Q: What does DFT-PBEsol give for MgPb2TeO6 [Fm-3m] (+0.75% equibiaxial strain in (001)) (remark: doubtful)?
A: The hole mass (harmonic mean over directions) is 1.492 m_e.

Task: estimate the PBE+D4 result for Ga4TeSe2S [P3m1] (P3m1 ordered phase, 12% dissimilar pairs).
Answer: hole mass (harmonic mean over directions) 0.290 m_e

Task: estimate the revPBE+D3(BJ) result for NaPSSe [R3m] (remark: doubtful).
Answer: hole mass (harmonic mean over directions) 0.781 m_e

Task: estimate the DFT-PBEsol result for Mg2CdZnO4 [C2] (remark: doubtful).
Answer: hole mass (harmonic mean over directions) 1.107 m_e

Task: estimate the DFT-PBEsol result for ZnCdSSe [R3m].
Answer: hole mass (harmonic mean over directions) 0.238 m_e

Q: What does DFT-PBEsol give for Cd4HfSnO8 [P2/m] ((010) in-plane biaxial strain of +1%, no out-of-plane cell relaxation)?
A: The hole mass (harmonic mean over directions) is 1.597 m_e.

Task: estimate the GLLB-SC result for MgGeO3 [C2/m] (remark: doubtful).
Answer: hole mass (harmonic mean over directions) 3.573 m_e

Task: estimate the DFT-PBE result for Ba3Ga3Si2VO14 [P321] (remark: doubtful).
Answer: hole mass (harmonic mean over directions) 2.863 m_e

Task: estimate the r2SCAN+D3(BJ) result for LaLuAl2O6 [I-42m] (external pressure of 1.5 GPa).
Answer: hole mass (harmonic mean over directions) 1.128 m_e

Q: What does DFT (LDA) give for MgCd3Zn3Se7 [R3m]?
A: The hole mass (harmonic mean over directions) is 0.238 m_e.

Q: What does DFT-PBEsol give for BaSrTiZrO6 [F-43m] (-0.8% equibiaxial strain in (001)) (remark: doubtful)?
A: The hole mass (harmonic mean over directions) is 1.189 m_e.

Task: estimate the DFT-PBEsol result for Sc2GaAlS6 [R3].
Answer: hole mass (harmonic mean over directions) 0.399 m_e, shear modulus (Hill average) 27.11 GPa, Young's modulus (Hill average) 73.63 GPa, elastic constant C11 135.3 GPa and elastic constant C12 77.75 GPa